DFT results

α-cristobalite SiO2(101) surface with 4.9 single silanol groups per nm², band of the bend of OH bonded to Si (mixed with the Si-O stretch of OH bonded to Si; motion of the slab's own bonds; the higher in wavenumber of 2 such; 2 modes per cell) at the reacting site before the step O-SiMe3* + AlMe3 → O-AlMe2* + SiMe4 (earlier: SiMe3(NMe2) binds at O-H and loses NMe2 as HNMe2), simulation cell of 1.6 nm² by rev-vdW-DF2 (remark: not checked against measurements) -> infrared intensity (per cell, field normal to the surface) 14 km/mol
tungsten disilicide in I4/mmm, tetragonal, rhenium impurity atoms dissolved, Δμi ≤ 0 and vacancy E_f ≥ 0 as the only bounds on the rich limits, no limits from other compounds by r2SCAN (remark: not checked against measurements; may not be converged with the cell's size; this route is in doubt) -> equilibrium activation energy of diffusion as an interstitial, from its most stable site (W-rich) 9.69 eV, equilibrium activation energy of diffusion as an interstitial, from its most stable site (Si-rich) 10.62 eV
initially bare amorphous HfO2, with O replaced by 2 Cl at 2.5 per nm², recoil ejection of HfCl4 from the surface, collective outward surface-normal recoil of 12.88 eV on HfCl4 with its co-shared ligands, 2 Hf-O and 4 Cl-Hf substrate bonds, Hf 2.38 Å below the highest atom, 1.19 nm² cell, 0 K, one trajectory by r2SCAN molecular dynamics (remark: may be off, as the trajectory didn't conserve energy well; a learned potential made the glass) -> greatest force pulling the HfCl4 back 7.39 eV/Å, rise of the HfCl4 at the greatest force 0.75 Å, angle of its flight from the normal (as the HfCl4 comes clear) 8 degrees, kinetic energy of its lateral motion (as the HfCl4 comes clear) 0.01 eV, kinetic energy of its rotation and vibration (as the HfCl4 comes clear) 1.26 eV, kinetic energy of the slab (as the HfCl4 comes clear) 1.36 eV
the gas-phase dissociation SeH(NEt2)⁺ → SeH⁺ + NEt2 by ωB97M-V//ωB97X-D3(BJ) (remark: not checked against measurements; the ion is at best metastable) -> dissociation energy at 0 K 4.23 eV
splitting of adsorbed SiI3N(C(CH3)(NCH3))(CH3) into surface-bound SiI3 and N,N'-dimethylacetamidinate fragments on the CoSi2(110) face terminated by both cobalt and silicon, Me-amd: N,N'-dimethylacetamidinate by r2SCAN+rVV10//rev-vdW-DF2 (remark: the same calculation in rev-vdW-DF2 missed its lab check; a lower, chelated state may have been missed; the saddle is mainly another motion than the bond's breaking; further bonds break past the saddle) -> activation barrier from the adsorbed reactant 0.55 eV
individual Co atom on the (100) surface of Ta by r2SCAN+rVV10 (remark: this method missed its lab check on metal adatoms) -> adsorption energy from the free atom (negative if bound) -5.033 eV
the transition state in the aqueous cleavage of the Si-F bond of Si(SiH3)3-F (a cluster model of silicon after a halogen's etch) by water, no further explicit waters, etchant at 1 mol/L, direct path with no adduct; at this point: Si-O forms, Si-F breaks and H transfer by B3LYP-D4/C-PCM -> Si-F distance (bond to the leaving group) 2.190 Å, magnitude of the imaginary frequency 266 cm-1, Si-O distance (forming bond) 1.839 Å, angle between the forming bond and the bond to the leaving group 69 degrees
SiF3I on the Si-terminated ZrSi2(021) surface (axes c < a < b) by rev-vdW-DF2 (remark: this method missed its lab check) -> adsorption energy (negative if bound) -0.41 eV, formation energy (against HF(g), SiH4(g), HI(g) and H2(g)) -4.83 eV
amorphous oxide of In and Zn in the atomic ratio 1:5, H atom (neighbours Zn at 1.57 Å (which has 3 O), Zn at 1.74 Å (3 O); nearest O at 2.41 and 2.48 Å) at an O vacancy with one H 2.0 Å away (charge 0; as H on metal; the missing O was bonded to 4 Zn; the metals nearest to the vacant site are Zn at 1.9 Å, Zn at 1.9 Å, Zn at 2.3 Å, Zn at 2.4 Å and Zn at 3.4 Å) by r2SCAN (remark: not checked against measurements; a learned potential made the glass; it may ionize in a larger cell; this form is never the stable one in HSE06) -> isotropic ¹H hyperfine coupling 51 MHz, principal ¹H hyperfine value (smallest in size) 48.9 MHz, principal ¹H hyperfine value (middle in size) 49.3 MHz, principal ¹H hyperfine value (largest in size) 54.7 MHz
Mg/Zr co-doped rocksalt Al0.75Sc0.25N with 2.08% Mg and 2.08% Zr on the cation sites, cell and ions relaxed to zero stress, single Al34Sc12ZrMgN48 SQS cell by PBEsol (remark: the same calculation in HSE06 missed its lab check) -> calculated band gap (counting any defect levels) 1.46 eV
CH3CH2I(ad) on a Mo(110) slab preloaded with 2.3 C5H4Et groups per nm², A = 1.75 nm² by rev-vdW-DF2 (remark: this method missed its lab check on clean surfaces; the clean surface's cell may differ in width) -> change in adsorption energy from the clean surface (positive if weaker) 0.63 eV
HfZrO4 in Pc, Si on Hf's site next to Sr on Hf's site, polar orthorhombic phase, Hf and Zr in alternate (001) planes, charge -1, spin 1/2, about C1 symmetry, nucleus: Hf with 7 O at 2.07 to 2.21 Å, 2.14 Å from the atom with the most spin by HSE06 (remark: this charge is never the stable one; the isotropic part lacks core polarization) -> isotropic ¹⁷⁷Hf hyperfine coupling a -13.5 MHz, axial ¹⁷⁷Hf hyperfine coupling b (A∥ = a + 2b) -0.50 MHz
SiMe2(NMe2)2 adsorbed on hydroxylated bixbyite In2O3(111), with 3.4 bridging OH per nm², coverage 0.56 per nm², intact by ωB97M-V//r2SCAN+rVV10 (remark: not checked against measurements) -> adsorption energy (negative if bound) -1.09 eV
amorphous-phase SrTiO3, reaction Sr-O + NH3 → Sr-NH2 + H-O of one molecule with one Sr-O bond, at one 2.79 Å bond picked as typical, with the attacked Sr bonded to 8 O, and the leaving O to 3 Ti and 2 Sr at angles of 75°, 83°, 88° and 161° to the bond by r2SCAN on r2SCAN+rVV10 geometries (remark: barely checked against measurements; a learned potential made the glass; other bonds change too; probably about 0.2 eV too low, to judge by coupled cluster on molecules; the search is unsure in glasses with a metal; the attacked bond doesn't fully break) -> transition-state energy (relative to the free gas and the empty glass) 1.96 eV, activation barrier (from the molecule's lowest state beside the bond) 0.57 eV
zinc-blende GaP in F-43m, S on P's site next to S on P's site, charge +1, spin 1/2, about C2v symmetry, nucleus: S with 4 Ga at 2.38 to 2.53 Å, part of the defect, 2.53 Å from the atom with the most spin, mean of 2 alike by r2SCAN on HSE06 geometries (remark: this charge is never the stable one; the isotropic part lacks core polarization) -> isotropic ³³S hyperfine coupling a 115 MHz, axial ³³S hyperfine coupling b (A∥ = a + 2b) 6.05 MHz
unpassivated (10-10) face of wurtzite ZnO, ordered monolayer of the phosphonic acid C11H25O4P (R-PO(OH)2 → RPO3H* + H*, R = 11-hydroxyundecyl, H* on a surface anion), areal density 3.98 nm⁻², 2-molecule supercell by optB88-vdW on rev-vdW-DF2 geometries (remark: this kind of calculation missed its lab check; such changes were mostly too negative; a proton has passed between the heads, so the equation gives their average form) -> change in work function on coating (the step in the vacuum level, with no band bending) 0.78 eV
an adlayer of atomic Si on Rh(100), 1.16 nm² cell by r2SCAN+rVV10//rev-vdW-DF2 -> mean formation energy per adsorbate (0.9 per nm², against SiH4(g) and H2(g)) -2.42 eV, mean formation energy per adsorbate (2.6 per nm², against SiH4(g) and H2(g)) -2.41 eV, mean formation energy per adsorbate (5.2 per nm², against SiH4(g) and H2(g)) -2.32 eV, mean formation energy per adsorbate (7.7 per nm², against SiH4(g) and H2(g)) -2.09 eV, mean formation energy per adsorbate (13.8 per nm², against SiH4(g) and H2(g)) -1.42 eV, mean formation energy per adsorbate (17.2 per nm², against SiH4(g) and H2(g)) -1.21 eV
AuAl2 in Fm-3m, Mg migration by the vacancy mechanism, on Al's site, paired with a vacancy of Al by r2SCAN (remark: not checked against measurements; activation energies built on it missed their lab check) -> migration barrier (in all three dimensions) 1.17 eV, top of the highest hop in which the guest moves (above the lowest guest-vacancy pair) 0.72 eV
one Ca atom on free-standing monolayer GaS with one S vacancy in the upper face, where it lands from below by r2SCAN+rVV10 (remark: this method missed its lab check) -> height above the sheet's mid-plane -3.93 Å
Co(tmeda)Cl2 adsorbed on Co/Si-terminated CoSi(100) precovered with 5.1 CH3 per nm², 1.56 nm² cell, tmeda: tetramethylethylenediamine by rev-vdW-DF2 -> longest Co-Cl bond length within the adsorbate 2.28 Å
breakup of surface-bound SiBrCl2 into an adsorbed SiBrCl fragment and one chlorine adatom on the scandium/silicon-terminated (010) face of ScSi (c the shortest axis, b the longest) by RPBE//rev-vdW-DF2 (remark: not checked against measurements) -> reaction energy (each species adsorbed separately) -1.16 eV
Ni2Al3 in P-3m1, trigonal, Ru_Al defect, most favorable crystallographically distinct site, rich conditions limited only by the pure elements or spontaneous vacancies, no other intermetallics or compounds included by RPBE on r2SCAN geometries (remark: not checked against measurements) -> solution energy (Ni-rich, Ru from bulk Ru) 0.90 eV, solution energy (Al-rich, Ru from bulk Ru) 1.89 eV
magnesium interstitial in amorphous Si4O5N2, q = 0, mean over supercells by r2SCAN (remark: a learned potential made the glass) -> net spin moment (at the transition state of migration) 0.0 μB, distance from Mg to its nearest atom (at the transition state of migration) 1.90 Å, strain energy of the glass (at the transition state of migration) 7.62 eV
amorphous In-Zn oxide (In:Zn = 2:1), In atom (bonded to 5 O; to 6 O without the defect; 2.12 Å from the defect) at an O vacancy (charge 0; the missing O was bonded to 3 In and 1 Zn; nearest metals In at 1.6 Å, In at 2.1 Å, In at 2.4 Å, Zn at 2.7 Å and In at 3.7 Å) by LAK on r2SCAN geometries (remark: such values missed their lab check, which had only other elements; a learned potential made the glass; it may ionize in a larger cell) -> quadrupole coupling C_Q of ¹¹⁵In 184 MHz